crystal	space group	method	bulk modulus [GPa]
orthorhombic In2Al2GaAs4Sb	#44	PET-OMat-S+D3(BJ) (machine-learned potential)	60